Computed values

At the DFT-LDA level, the (110) surface of tetragonal Sc2PdAg in P4/mmm, #123 (14.1 Å thick film) (remark: doubtful: the k-mesh, or the interpolation on it, may be too coarse) shows an electronic density of states near the Fermi level (within about 0.2 eV) of 0.860 states/eV per atom. At the r2SCAN meta-GGA level, a (001) film of WAl (about 11 Å thick, with Ni for the outermost Al) (remark: doubtful) shows an electronic density of states near the Fermi level (within about 0.2 eV) of 0.676 states/eV per atom. According to r2SCAN meta-GGA, the (110) surface of tetragonal HfTaMn2 in P4/mmm, #123 (6.5 Å thick film) has an electronic density of states near the Fermi level (within about 0.2 eV) of 0.764 states/eV per atom, a spin polarisation near the Fermi level of -47.32 % and a maximum local spin moment of 2.772 Bohr magnetons. At the DFT-LDA level, the (110) surface of monoclinic La3NTeSe in P2_1/m, #11 (11.4 Å thick film) shows an electronic density of states near the Fermi level (within about 0.2 eV) of 0.555 states/eV per atom. At the DFT (PBEsol) level, the (010) surface of monoclinic Hf2Ti3Ge4 in P2_1/c, #14 (6.8 Å thick film) shows an electronic density of states near the Fermi level (within about 0.2 eV) of 0.954 states/eV per atom. At the r2SCAN meta-GGA level, orthorhombic La2Cu2Ga in Immm, #71 shows an electronic density of states near the Fermi level (within about 0.2 eV) of 0.880 states/eV per atom. According to r2SCAN+SOC, the (11-20) surface of rhombohedral HfTiN2 in R-3m, #166 (4.6 Å thick film) has an electronic density of states near the Fermi level (within about 0.2 eV) of 0.605 states/eV per atom. According to r2SCAN+D3(BJ), the (101) surface of Ca4PtAu in P4/mmm (8.1 Å film) has an electronic density of states near the Fermi level (within about 0.2 eV) of 0.429 states/eV per atom. At the TASK level, tetragonal TiW2 in I4/mmm, #139 shows an electronic density of states near the Fermi level (within about 0.2 eV) of 0.908 states/eV per atom and a mean magnitude of the group velocity on the Fermi surface of 4.566 10⁵ m/s. According to MS0, the (101) surface of tetragonal MgLa2N2 in I4/mmm, #139 (10.8 Å thick film) has an electronic density of states near the Fermi level (within about 0.2 eV) of 0.459 states/eV per atom. According to SOGGA, Mg3Y3CuSi2 in P-62m has an electronic density of states near the Fermi level (within about 0.2 eV) of 0.321 states/eV per atom. At the DFT (PBEsol) level, the (110) surface of tetragonal Co2AgAl3 in P4/mmm, #123 (4.0 Å thick film) shows an electronic density of states near the Fermi level (within about 0.2 eV) of 0.831 states/eV per atom, a spin polarisation near the Fermi level of -47.45 % and a maximum local spin moment of 0.654 Bohr magnetons. According to DFT (PBEsol), a (001) surface slab of Ta5Mo2 (thickness ≈ 14 Å, indexed as {310} in the underlying cubic cell, Nb substituted for the outermost Ta) has an electronic density of states near the Fermi level (within about 0.2 eV) of 0.900 states/eV per atom. At the DFT (PBEsol) level, the (110) surface of Zr2RuPd in P4/mmm (4.6 Å film) shows an electronic density of states near the Fermi level (within about 0.2 eV) of 0.700 states/eV per atom. At the DFT-LDA level, the (11-20) surface of rhombohedral NaZrS2 in R-3m, #166 (7.2 Å thick film) shows an electronic density of states near the Fermi level (within about 0.2 eV) of 0.385 states/eV per atom. At the r2SCAN meta-GGA level, the (010) surface of monoclinic PtAuAg2 in C2/m, #12 (8.5 Å thick film) (remark: doubtful) shows an electronic density of states near the Fermi level (within about 0.2 eV) of 0.384 states/eV per atom.